First-principles data

LDA on r²SCAN+rVV10 geometries run on a shorted capacitor of monoclinic (P21/c) ZrO2 (001) between N-ended TiN(111) electrodes, 8 cation planes thick, clamped to the polar phase's lattice, twofold axis a along the polar phase's long axis, rock-salt TiN strained to fit the film, abrupt single-domain model (remark: not checked against measurements; the film didn't stay uniform, so its phase and any polarization are only the starting ones; an electrode reconstructed; an electrode reconstructed in the reference capacitor) finished: energy relative to the same capacitor with a polar film = -5 meV per formula unit
spin-polarized r²SCAN+rVV10 on geometries relaxed without spin run on monoclinic-phase (P21/c) HfO2 (001) capacitor with shorted O-terminated RuO2(100) top and bottom electrodes, 8 cation planes thick, clamped to the polar phase's lattice, twofold axis a along the polar phase's long axis, rutile RuO2 strained to fit the film, single domain (remark: not checked against measurements; an electrode reconstructed; an interface reacted; an energy is sensitive to spin; an electrode reconstructed in the reference capacitor) finished: energy relative to the same capacitor with a polar film = 12 meV per formula unit